Simulation summary

Compound & Symmetry & System & Theory & Band gap by r2SCAN+U+V [eV] \\
\hline
CuNiF6 & R-3 & element: Ni & r²SCAN+U+V (U and V by linear response) & 1.54 \\